DFT results

crystal, symmetry, system, functional, distance from Ni to O (the 6 nearest O) [Å], stretching force constant between Ni and O (the 6 nearest O) [eV/Å²]
bixbyite In2O3, Ia-3, "interstitial Ni, charge +4", HSE06, 1.89, 8.0